DFT results

1. (1 0 0)-oriented KMoPO5Cl surface [#129], 6.4 Å thick layer: r2SCAN meta-GGA magnetic moment 0.11 μB per atom
2. Ga4P3Bi [#215]: DFT (PBEsol) formation enthalpy -0.19 eV per atom
3. delafossite ScAgO2 [R-3m], (11-20) surface, 8.0 Å film: r2SCAN meta-GGA electron affinity (EA) 2.36 eV
4. Ru5Rh, (100)-cut slab, ~12 Å thick ({10-11} of the parent hexagonal lattice), outermost Ru replaced by Ni: DFT (PBEsol) mean nearest-neighbour (NN) spacing 2.553 angstrom, distance between the outermost atomic planes 10.23 angstrom, distance from a substituted site to the nearest host atom in the film 2.484 angstrom
5. FePd3Cu [Cmcm], (100) surface, 3.9 Å film: EAM (force field) surface formation energy 1.70 J/m2
6. CuAsO4 [I-4], Au substituting for Cu, 1 in 4: DD-RSH-CAM theoretical E_gap (HOMO-LUMO) 3.483 eV
7. ZrSnS2Se2 [C2/m], sheet, 1 layer: HSE06+D3 mean nearest-neighbour (NN) spacing 2.605 angstrom, distance between the outermost atomic planes 3.189 angstrom, unit-cell parameter a 3.714 angstrom, unit-cell edge length b 6.558 angstrom
8. Co4V2SiGe3 [#38]: DFT (PBEsol) (remark: doubtful) volume per atom 13.0 A^3/atom